Within r²SCAN, the (001) facet of Ba3Lu2O7 (I4/mmm, tetragonal) (terminated by O over Ba) is found to have a tensile surface stress τ averaged over in-plane directions of -0.2 N/m. The (001) facet of CaBe2Ge2-type YIr2Si2 (terminated by a half layer of Y over Ir and, on the other side, terminated by a half layer of Y over Si) was studied in r²SCAN, where its mean specific surface energy equals 1.98 J m-2 and its half the trace of the mean surface stress tensor (tensile positive) equals 1.7 N/m. The (011) facet of Sc7Si2Te2 (Imm2, orthorhombic) (terminated by Sc over Sc and Te) was studied in r²SCAN, where its work function equals 3.13 eV. Within HSE06, O on As's site in MgGeAs2 (I-42d) is found to have a zero-phonon line (ZPL) for hole capture at q = -1 of 0.76 eV, a reorganisation energy λ for hole capture by a centre of charge -1 of 0.46 eV, an avg. phonon energy (h⁺ capture at q = -1) of 21 meV, a lower bound on the Huang–Rhys factor S for hole capture in charge state -1 of 21.6 and a classical NMP hole-capture barrier (initial charge state -1) of 0.05 eV. Within r²SCAN+rVV10 with HSE06 band edges, the point defect v_Nb in niobium trisulfide (P21/c, monoclinic) (Wyck. 4e, frac. coords 0.35 0.64 0.32, defect's lowest-energy growth limit) (remark: further charges may be stable) is found to have a ΔHf (EF = E_VBM + Eg/2) of 0.81 eV. Within HSE06, B vacancy in BiB3O6 (Pca21) (site 4a at 0.0 0.82 0.08) is found to have a (3+/1+) CTL above the VBM of 0.79 eV, a (3+/1+) CTL below the CBM of 4.58 eV, a (1+/1-) CTL above the VBM of 1.39 eV, a (1+/1-) CTL below the CBM of 3.98 eV, a (1-/3-) CTL above the VBM of 1.62 eV and a (1-/3-) CTL below the CBM of 3.75 eV. The point defect H_i in barium hexaselenohypodiphosphate (P21/c, monoclinic) was studied in r²SCAN+rVV10 with HSE06 band edges (remark: further charges may be stable), where its zero-phonon line for electron capture in charge state 0 equals 1.95 eV and its lattice reorganization energy λ (e⁻ capture, initial q = 0) equals 1.58 eV. The point defect F_O in MgZn2(AsO4)2 (P21/c, monoclinic) (4e Wyckoff site, (x, y, z) = (0.28, 0.64, 0.46)) was studied in r²SCAN with HSE06 band edges, where its (1+/1-) CTL above the VBM equals 3.49 eV and its (1+/1-) CTL below the CBM equals 1.40 eV. Sr_Hf–F_O in monoclinic hafnium oxide was studied in r²SCAN (remark: the host may rearrange around F_O–Sr_Hf(+2); a lower state of F_O–Sr_Hf(+2) may be missing; the host may rearrange around F_O–Sr_Hf(+1)), where its (2+/1+) CTL above the VBM equals -0.58 eV. Within r²SCAN, the (0001) facet of HfPdGa (P-62c, hexagonal) (terminated by a half layer of Pd over Hf3Pd) is found to have a work function of 3.89 eV. The (110) facet of A15 trivanadium silicide (Pm-3n, cubic) (terminated by a half layer of V over V and Si) was studied in r²SCAN, where its out-of-plane displacement of outer vanadium atoms (positive away from the slab centre) equals -0.23 Å. Within r²SCAN with HSE06 band edges, the point defect Hf_i in Hf3O3N2 (Cm, monoclinic) is found to have a zero-phonon line (ZPL) for hole capture at q = +3 of 2.59 eV, a reorganisation energy λ for hole capture by a centre of charge +3 of 0.80 eV, an avg. phonon energy (h⁺ capture at q = +3) of 55 meV, a lower bound on the Huang–Rhys factor S for hole capture in charge state +3 of 14.4, a classical NMP hole-capture barrier (initial charge state +3) of 1.01 eV and a PL peak position for radiative hole capture by the +3 charge state of 1.79 eV. Within r²SCAN with HSE06 band edges, the point defect As_Sb in half-Heusler yttrium platinum antimonide (in the growth regime where the defect forms most readily) is found to have a charge-state 0 formation energy (EF at the VB maximum) of 0.40 eV. Within r²SCAN, the (0001) facet of shandite-type Co3InSnS2 (terminated by a half layer of In over S) is found to have a work function of 4.64 eV. The (101) facet of Sr5SeS4 (C2/m, monoclinic) (terminated by Sr5SeS4 over Sr5SeS4) was studied in r²SCAN+rVV10, where its surface energy per unit area equals 0.55 J m-2. Within HSE06, Si_i–P_Si in diamond cubic silicon (Fd-3m, cubic) (remark: P_Si–Si_i(0) has rearranged away from the named sites) is found to have a pair binding energy ((P_Si–Si_i)^{0} formed from P_Si^{1+} + Si_i^{1-}, > 0 is attractive) of 1.29 eV. Within r²SCAN with HSE06 band edges, In vacancy in InAlP2 (I-42d) (in the growth that favours it most) (remark: further charges may be stable) is found to have a charge-state +3 formation energy (EF at the VB maximum) of 1.37 eV, a charge-state +2 formation energy (EF at the VB maximum) of 2.04 eV, a charge-state +1 formation energy (EF at the VB maximum) of 2.55 eV, a charge-state 0 formation energy (EF at the VB maximum) of 4.22 eV, a charge-state -1 formation energy (EF at the VB maximum) of 4.76 eV and a charge-state -2 formation energy (EF at the VB maximum) of 5.96 eV. The (210) facet of hafnium diarsenide (Pnma, orthorhombic) (terminated by Hf over As) was studied in r²SCAN, where its tensile surface stress τ averaged over in-plane directions equals 2.1 N/m. Within r²SCAN, the (012) facet of Fe3CoB4 (Pm, monoclinic) (terminated by 2 B over FeCo) is found to have a work function of 5.12 eV. The point defect Na_i in sodium ditellurite (C2/c, monoclinic) was studied in r²SCAN with HSE06 band edges (remark: further charges may be stable), where its emission bandwidth at 300 K for hole capture by a center of charge 0 equals 0.76 eV. Within r²SCAN+rVV10 with HSE06 band edges, the point defect F_S in LaSbS2Br2 (P21/c, monoclinic) (4e Wyckoff site, (x, y, z) = (0.16, 0.07, 0.81)) is found to have an emission bandwidth at 300 K for hole capture by a center of charge 0 of 0.45 eV. The (0001) surface of Ce5AgSn3 (P63/mcm) (ending in half a plane of Ce2Ag over Ce3Sn3) was studied in r²SCAN, where its local magnetic moment of the topmost Ce atoms equals 1.29 μB. Within r²SCAN, the (112) surface of Ti2Ni2GaSb (I-42d) (ending in GaSb over 2 Ni) is found to have a work function of 4.84 eV. The point defect O_i in BaAu2O4 (I41/a, tetragonal) (in equilibrium with the host's decomposition products) was studied in r²SCAN with HSE06 band edges (remark: further charges may be stable), where its charge-state 0 formation energy (EF at the VB maximum) equals 2.33 eV, its charge-state -1 formation energy (EF at the VB maximum) equals 5.61 eV and its charge-state -2 formation energy (EF at the VB maximum) equals 8.77 eV. Within r²SCAN, a random solid solution of Ba2Mg0.75Zn0.25TeO6 (Fm-3m, cubic) is found to have a volume per atom of 13.5 Å^3/atom. Within r²SCAN with HSE06 band edges, the point defect Cl_O in α-boron suboxide (in the growth regime where the defect forms most readily) is found to have a ΔHf (EF = E_VBM + Eg/2) of 2.25 eV. The point defect v_S in KNaS (Pnma, orthorhombic) was studied in r²SCAN with HSE06 band edges (remark: further charges may be stable), where its number of unpaired electrons in the +2 charge state equals 0.00, its number of unpaired electrons in the +1 charge state equals 1 and its number of unpaired electrons in the 0 charge state equals 0.00. Within r²SCAN+rVV10 with HSE06 band edges, the point defect Se_Sb in orthorhombic BiSbSe3 (in the growth regime where the defect forms most readily) is found to have a ΔHf (EF = E_VBM + Eg/2) of 0.91 eV. The (100) facet of G-phase Hf6Co16Si7 (terminated by 4 Co over 4 Co and Hf) was studied in r²SCAN, where its work function equals 4.37 eV. The point defect F_Se in Ag2Al2SeS3 (C2, monoclinic) (in the growth regime where the defect forms most readily) was studied in r²SCAN with HSE06 band edges, where its ΔHf (EF = E_VBM + Eg/2) equals 1.63 eV. Within r²SCAN, the (110) facet of LaScF6 (Fm-3m, cubic) (terminated by 2 F over LaScF2) is found to have an energy of occupied surface states above the valence band maximum of 2.35 eV, an unoccupied surface-state depth (Ec − Ess) of 1.09 eV and a tensile surface stress τ averaged over in-plane directions of 0.0 N/m. C_O–As_Si in alpha-quartz silica was studied in r²SCAN (remark: As_Si–C_O can rearrange into a lower defect; the host may rearrange around As_Si–C_O(+2)), where its metastable (3+/2+) CTL above the VBM equals -0.54 eV.